DFT results

According to r2SCAN+rVV10, a C atom (in C7H9Mn; bonded to 3 C and Mn) of the adsorbed product of the step O-H* + Mn(EtCp)2 → O-Mn(EtCp)* + EtCpH on (101)-oriented α-cristobalite SiO2 with a single-silanol surface concentration of 4.9 × 10¹⁴ cm⁻² (coverage 0.61 per nm²) (remark: the product may have lower forms) has a shortest bond length C-C of 1.42 Å, a longest bond length C-C of 1.50 Å, a bond length C-Mn of 2.42 Å and a height above the adsorbate-free surface's top heavy atom of 2.4 Å. According to r2SCAN+rVV10, a surface C atom (bonded to 3 C, and to O of the adsorbate; 0.1 Å above the adsorbate-free surface's top heavy atom) beside reacted MeOH (split into CH3O (on C) and H (on C)) on (2×1)-reconstructed bare diamond(100) surface with unbuckled dimers (coverage 0.99 per nm²) (remark: other products may be lower) has a shortest bond length C-C of 1.53 Å, a longest bond length C-C of 1.63 Å and a bond length C-O (to the adsorbate) of 1.39 Å. At the r2SCAN+rVV10 level, a C atom (bonded to 3 C; 3.0 Å above the adsorbate-free surface's top heavy atom) of intact adsorbed Mg(EtCp)2 on hydroxylated α-Al2O3 (0001) facet with bridge-bonded OH at a surface concentration of 15.3/nm² (coverage 0.73 per nm²) (remark: partly dissociated, with a bond stretched by over 18%) shows a shortest bond length C-C of 1.40 Å and a longest bond length C-C of 1.50 Å.